With r2SCAN, we obtain for gold at an interstitial site in wurtzite aluminium nitride (in the lowest form on its migration path) (remark: not checked against measurements) a relaxation volume ΔV_rel of the +1 charge state, Fermi energy at the valence band edge of 20.3 Å3 and a relaxation volume for q = +1, E_F at the CBM of 27.1 Å3.
Calculations on nitrogen substituting for oxygen in beta-gallium sesquioxide (in its lowest form at each charge) with HSE06 (remark: not checked against measurements) yield a relaxation volume ΔV_rel of the -1 charge state, Fermi energy at the valence band edge of 3.8 Å3, a relaxation volume for q = -1, E_F at the CBM of -3.6 Å3, a dE_f/dε_∥ ((001) biaxial strain, tension positive, charge state -1, E_F = E_VBM) of -67 meV/% and a formation energy change per unit tensile strain under [100] uniaxial stress, q = -1, E_F at the valence band maximum of -29 meV/%.